Computed values

formula  case  theory  remark  net Bader charge of the silicon atom under attack [e]  Bader charge on the leaving O atom [e]  Bader effective charge of the F atom originating from the molecule [e]  net Bader charge on the transferring H [e]
phosphorus-doped oxide (PSG) with 1 P per 8 Si (Si32P4O74 cell)  reaction Si-O + HF → Si-F + H-O of one molecule with one Si-O bond, at one 1.62 Å bond picked as typical, with the attacked Si bonded to 4 O, and the leaving O to 2 Si at an angle of 148° to the bond, with the molecule beside it, before it reacts  r²SCAN+rVV10  the glass is a bond-switching model  3.28  -1.64  -0.80  0.76